DFT results

At the DFT-r2SCAN level, LuRuH4 in Ama2 shows a reflectance dip wavelength of 530 nm and a dip reflectivity R_dip of 28 %. At the DFT-r2SCAN level, tetragonal Zn₄Ag₂Ba in I4/mmm shows a reflectance dip wavelength of 610 nm and a dip reflectivity R_dip of 59 %. According to DFT-r2SCAN, Sr2Ca2In2N in I41/amd has a reflectance dip wavelength of 440 nm and a dip reflectivity R_dip of 42 %. At the DFT-r2SCAN level, tetragonal Ir₂ZrHfSr in I-4m2 shows a reflectance dip wavelength of 390 nm and a dip reflectivity R_dip of 38 %. At the DFT-r2SCAN level, orthorhombic plutonium monosilicide in Pnma shows a reflectance dip wavelength of 560 nm and a dip reflectivity R_dip of 42 %. At the DFT-r2SCAN level, tetragonal InZn₄Ag₃Sr₂ in P-4m2 shows a reflectance dip wavelength of 740 nm and a dip reflectivity R_dip of 75 %. According to DFT-r2SCAN, tetragonal GaIrCu₂ in P4/mmm has a reflectance dip wavelength of 460 nm and a dip reflectivity R_dip of 46 %. At the DFT-r2SCAN level, Mg3Pd12In in P4/mmm shows a reflectance dip wavelength of 540 nm and a dip reflectivity R_dip of 58 %. At the DFT-r2SCAN level, tetragonal Pt₆NbMg in P4/mmm shows a reflectance dip wavelength of 620 nm and a dip reflectivity R_dip of 56 %. At the DFT-r2SCAN level, L21 GaMnCo₂ shows a reflectance dip wavelength of 740 nm and a dip reflectivity R_dip of 44 %. At the r²SCAN+rVV10 level, monoclinic Ba₄AsI₂Cl in P2/m shows a reflectance dip wavelength of 670 nm and a dip reflectivity R_dip of 3 %. According to DFT-r2SCAN, GdYbCd2 in Fm-3m has a reflectance dip wavelength of 400 nm and a dip reflectivity R_dip of 43 %. According to DFT-r2SCAN, Y2Pd2Pb in P4/mbm has a reflectance dip wavelength of 560 nm and a dip reflectivity R_dip of 49 %. According to DFT-r2SCAN, tetragonal Al₄Zn₃AgY₂ in P-4m2 has a reflectance dip wavelength of 410 nm and a dip reflectivity R_dip of 53 %. At the DFT-r2SCAN level, WMnP2 in P63/mmc shows a reflectance dip wavelength of 690 nm and a dip reflectivity R_dip of 46 %. According to DFT-r2SCAN, rhombohedral AlAg₂Ba in R-3m has a reflectance dip wavelength of 400 nm and a dip reflectivity R_dip of 22 %. According to DFT-r2SCAN, tetragonal Al₄GaCu₃Sr₂ in P-4m2 has a reflectance dip wavelength of 400 nm and a dip reflectivity R_dip of 44 %. According to r²SCAN+rVV10, CuIn2Te4 in C2/m has a reflectance dip wavelength of 740 nm and a dip reflectivity R_dip of 33 %. According to DFT-r2SCAN, orthorhombic Sn₅Au₄Ca in Immm has a reflectance dip wavelength of 450 nm and a dip reflectivity R_dip of 53 %. At the DFT-r2SCAN level, rhombohedral Ga₄Pt₂RhBa in R-3m shows a reflectance dip wavelength of 430 nm and a dip reflectivity R_dip of 31 %. According to DFT-r2SCAN, Y3Pd4Ge4 in Immm has a reflectance dip wavelength of 480 nm and a dip reflectivity R_dip of 33 %. According to DFT-r2SCAN, MgPd2ZnAl2 in P-3m1 has a reflectance dip wavelength of 600 nm and a dip reflectivity R_dip of 59 %. At the DFT-r2SCAN level, cubic Pr₂₁Fe₈C₁₂Bi₇ in Fm-3m shows a reflectance dip wavelength of 570 nm and a dip reflectivity R_dip of 38 %. According to DFT-r2SCAN, tetragonal Mn₅WV₄ in P4/mmm has a reflectance dip wavelength of 480 nm and a dip reflectivity R_dip of 47 %.